Simulation summary

[HSE06 hybrid DFT] Ge dangling bond back-bonded to three Si atoms near the SiO2/relaxed Si0.75Ge0.25(001) interface, 0.5 Å into the Si0.75Ge0.25 from interface 2, total charge +1, reaction: Ge-H + H on an anion → bare Ge + H2 (remark: one path at one site in one model; this method missed its lab check): energy of the initial configuration referenced to the lone neutral dangling bond, a free H2 molecule and a hole at the Si0.75Ge0.25 VBM = -0.07 eV, activated-complex energy relative to an isolated uncharged dangling bond, H2 in vacuum and a hole at the Si0.75Ge0.25 valence-band top = 0.33 eV, final-state energy relative to the isolated neutral dangling bond, gas-phase H2 and a hole at the Si0.75Ge0.25 VBM = 0.20 eV
[HSE06 hybrid DFT] a Si dangling bond (backed by one Ge, one O and one Si) near the interface of HfO2/SiO2 on Si0.75Ge0.25(001) strained to Si, 0.6 Å into the Si0.75Ge0.25 from interface 1, the upper (001) face of Si0.75Ge0.25 against SiO2, total charge +1, reaction: Si-H + H on an anion → bare Si + H2 (remark: one path at one site in one model; the reactants have a lower arrangement; this method missed its lab check): energy of the initial configuration referenced to the lone neutral dangling bond, a free H2 molecule and a hole at the Si0.75Ge0.25 VBM = -0.18 eV